DFT results

an optimally tuned hybrid (PBE-based) run on monoclinic CdZn2S3 (space group No. 9) finished: short-range HFX fraction α_SR (tuned) = 31.1 %, spread of the Wannier function used for tuning = 2.82 Å²